Computed values

optB88-vdW//rev-vdW-DF2 gives the reaction CH3O* → HCHO* + H* on Ni/Si-terminated NiSi(010) (axes b < a < c) (remark: the same calculation in rev-vdW-DF2 missed its lab check) an energy barrier for the surface reaction from the adsorbed initial state of 1.25 eV.

PBEsol ΔSCF on r²SCAN+rVV10 geometries predicts that a C atom (bonded to H, 2 C and Pt, and to Zn of the surface) of intact adsorbed Pt(MeCp)Me3 on bare a-InGaZnO4 (adsorption density 0.86 nm⁻²) (remark: its lab check passed, but had no case like this; one small patch, and a learned potential made the glass) has a C 1s core-level binding energy (CLBE, from the surface's pre-adsorption vacuum level, aligned to one measured peak) of 290.82 eV.